DFT results

Q: What does PBEsol on HSE06 geometries give for an O vacancy (charge 0; 0.3 Å into the amorphous SiO2 from the interface; nearest its centre are Si at 1.4 Å, Si at 1.5 Å and O at 2.5 Å) in a stack of SiO2-covered 4H-SiC(1-100) (remark: atoms' shifts narrowly missed their lab check; one small model of the interface)?
A: The initial-state C 1s core-level shift (CLS) in binding energy due to the defect for a single atom at 2.9 Å from its centre (2nd highest in value of 3 inequivalent sites there) is 0.04 eV, the defect-induced ΔEB(C 1s) (initial state, one atom 2.9 Å from the defect center, highest of 3 distinct values there) is 0.19 eV, the initial-state O 1s BE shift due to the defect for the atom with the lower of 2 distinct values 3.1 Å from its center is -0.01 eV, the initial-state O 1s core-electron binding energy shift (ΔCEBE) induced by the defect on one atom lying 3.1 Å from its centre, the higher in value of 2 classes at that radius is 0.08 eV, the defect-induced initial-state ΔEB(O 1s) for one atom at a distance of 3.2 Å from the defect center is 0.04 eV and the defect-induced initial-state ΔEB(Si 2p) for one atom at a distance of 3.3 Å from the defect center is -0.08 eV.